Simulation summary

Sc2RhZn3 (R-3m) / r²SCAN / interband ε2 at 0.5 eV 69 / interband ε2 at 0.75 eV 36 / interband ε2 at 1 eV 25 / interband ε2 at 1.25 eV 20 / interband ε2 at 1.5 eV 17 / interband ε2 at 2 eV 17